Simulation summary

When ordered Ta0.5Nb0.5Po3 (Amm2, No. 38) is calculated with r²SCAN+rVV10, the volume is 29.4 Å^3/atom.